compound, system, functional, remark, "core-level W 4f7/2 binding energy (from the Fermi level, calibrated to one measured line) [eV]", core-level W 4f7/2 binding-energy shift (relative to the substrate's own line) [eV]
bare W(110), "surface W atom (bonded to H and 10 W; level with the adsorbate-free surface's top heavy atom; one of 2 alike) beside reacted Hf(NMe2)4 (split into C8H23HfN4 (on W) and H (on W)), coverage 0.88 per nm²", PBEsol ΔSCF on r2SCAN+rVV10 geometries, "its lab check passed, but had no case like this; other products may be lower", 31.17, -0.22